1. B in bcc W (at the Σ7 (321)[-111] STGB), segregant areal density 1.06 nm^-2: PBEsol (remark: the same calculation in r2SCAN missed its lab check) most negative segregation energy among the sites, from the most stable site in bulk W (negative = attractive) -3.49 eV